Calculated properties

formula  case  method  remark  quadrupole coupling C_Q of ¹⁷O [MHz]
am-In2O3  O atom (bonded to 3 In at 2.03 to 2.16 Å), defect-free, quenched sample 5  HSE06 on r2SCAN geometries  such values missed their lab check; a learned potential made the glass  4.56